Computed values

Within r2SCAN+rVV10, rhombohedral TcMnCl₆ (R3, no. 146) is found to have a density ρ of 3.20 g/cm³, an E_compound − E_competing phases of -33 meV atom⁻¹ and an E_coh of 3.56 eV per atom.
orthorhombic NaH₂P₃O₆F₆ (Cmc2₁, no. 36) was studied in r2SCAN+rVV10, where its enthalpy of formation equals -2.38 eV per atom.
tetragonal Rb₄OBr₂ (I4/mmm, no. 139) was studied in r2SCAN, where its optical dielectric constant calculated with r2SCAN equals 2.60.
Within r2SCAN, orthorhombic BiCaK (Pnma, no. 62) (spin-unpolarized) is found to have a computed electronic band gap of 1.44 eV.